Computed values

Calculations on an In atom (bonded to 6 O at 2.04 to 2.45 Å) in amorphous InGaZnO4 (defect-free, quenched sample 4) with r2SCAN with semicore states (remark: such values missed their lab check, which had only other elements; a learned potential made the glass) yield a ¹¹⁵In NMR quadrupolar coupling parameter C_Q of 86 MHz.